First-principles data

compound & symmetry & method & result & observed \\
\hline
rhombohedral LaO$_3$Y & R$\bar{3}$ & r2SCAN meta-GGA & net magnetic moment 0.00 μB/atom & - \\
tetragonal Ca$_2$CuN$_2$Ni & P4$_2$/mnm & r2SCAN meta-GGA & largest atomic moment 0.64 μB; magnetisation 0.13 T; size of the spin polarisation at Fermi level 100 %; lead of parallel spins over the best other order 9 meV per magnetic atom & - \\
orthorhombic CsRbSe & Pnma & HSE06 hybrid DFT & calculated least direct gap 2.95 eV & - \\
monoclinic AlI$_3$ & C2/m & r²SCAN+D4 & density 4.05 g/cm³ & AlI3 (P21/c): density 3.98 g/cm³ (288 to 298 K) \\
full-Heusler Ba$_2$HgSn & - & r2SCAN meta-GGA & density 6.55 g/cm³; energy above competing phases -33 meV/atom; cohesive energy 2.70 eV/atom & - \\
Rb3AgO2 & Ibam & r²SCAN+rVV10 & formation energy -1.00 eV/atom & - \\
LiCdF3 & Pnma & HSE06 hybrid DFT & calculated band gap 5.48 eV & - \\
CsKAu2Cl6 & I-4m2 & HSEsol & volume 29.2 Å³/atom & - \\
rhombohedral Ca$_3$Te$_6$Y$_2$ & R$\bar{3}$m & r²SCAN+rVV10 & net magnetic moment 0.00 μB/atom & - \\
tetragonal NbS$_4$ & I4/mcm & HSEsol & density 3.41 g/cm³; energy above competing phases 246 meV/atom & NbS4 (amorphous): density 3.38 g/cm³ (mechanochemically prepared powder, gas pycnometry) \\
Tl3ScF6 & Imm2 & HSE06 hybrid DFT & calculated least direct gap 4.00 eV & - \\
tetragonal AlO$_6$RuSr$_2$ & I4/mmm & r2SCAN meta-GGA & volume 11.4 Å³/atom & - \\
zuktamrurite (FeP$_2$) & - & DFT (PBE) & bulk modulus 181 GPa & - \\
trigonal FeNaO$_2$ & P3$_1$21 & DFT (PBE) & formation energy -1.49 eV/atom & FeNaO2 (phase not stated): formation enthalpy -706.1 kJ/mol (298.15 K) \\
orthorhombic C$_2$MnTb & Amm2 & r2SCAN meta-GGA & density 7.69 g/cm³; energy above competing phases -20 meV/atom; states at Fermi level 0.30 per eV per atom & - \\
Cs2SBr6 & Fm-3m & r2SCAN meta-GGA & electronic permittivity by r2SCAN 4.45 & - \\
orthorhombic CoCsO$_2$ & Cmcm & r²SCAN+rVV10 & volume 21.5 Å³/atom & - \\
monoclinic NbTe$_4$Ti & P2/m & r²SCAN+rVV10 & volume 27.2 Å³/atom & - \\
orthorhombic C$_2$La$_2$Os & Pnma & r2SCAN meta-GGA & density of C p states at the Fermi level 0.065 per eV per atom of any kind & - \\
cubic AgPt$_4$Tm & F$\bar{4}$3m & r2SCAN meta-GGA & formation energy -0.78 eV/atom & - \\
KRuO2F & I41/a & r2SCAN meta-GGA & calculated band gap 0.28 eV & - \\
orthorhombic B$_3$Re$_4$ & Pnma & r2SCAN meta-GGA & formation energy -0.01 eV/atom & - \\
tetragonal Co$_2$GeMg$_4$O$_8$ & I4/mmm & r²SCAN+U & largest altermagnetic splitting 0.48 eV; mean altermagnetic splitting 0.075 eV; lead of the best altermagnetic order over the best other 23.5 meV per magnetic atom & - \\
cubic Br$_6$Cs$_2$CuRh & Fm$\bar{3}$m & r²SCAN+rVV10 & formation energy -1.11 eV/atom & - \\